Within TASK, Pt3S5O in R3 is found to have a hole mass (harmonic mean over directions) of 0.831 m_e.
MgZnSe2 in R3m was studied in GLLB-SC, where its hole mass (harmonic mean over directions) equals 0.389 m_e.